PdAl in P213, (110) surface, 10.3 Å film | optB88-vdW (remark: doubtful: it includes the strain energy of another functional's geometry) | surface energy γ 1.8 J/m2
ScPd4ZnIn2 in Immm | MACE-MPA-0 (machine-learned potential) (remark: doubtful: it relaxed to a cell whose proportions differ from the given one's by over 8%) | bulk modulus 108 GPa
monoclinic SnPb3S4 in P21/m, (010) face, slab thickness = 10.3 Å | PET-MAD-S 1.6 (machine-learned potential) | surface energy γ 0.4 J/m2
rhombohedral YCaSeS in R3m, neutral selenium monovacancy, periodic cell with 28 atoms | r2SCAN+D3(BJ)-ATM+SOC | mean density of states in a window of roughly ±0.4 eV centred on E_F 0.372 states/eV per atom
tetragonal AlCu2BSe4 in I-4, (100) face, slab thickness = 5.4 Å | HISS+SOC (remark: doubtful: the cells may differ in a second way, such as a distortion that only some of them made, so their differences needn't come from the stated change) | calculated E_g^dir 2.380 eV
LaRhPF in P4/nmm, (100) surface, 7.8 Å film | HSE06 (remark: doubtful: it includes the strain energy of another functional's geometry) | surface energy γ 1.0 J/m2
orthorhombic Sn2BaO3 in Imma, (001) face, slab thickness = 15.4 Å | HSE06 | calculated E_g^dir 1.749 eV
tetragonal Zn3Be2SSe4 in I-4m2, neutral zinc on the sulfur site, 50-atom cell, μ_i = μ_i(pure element) | SevenNet-0 (machine-learned potential) | E_f 3.1 eV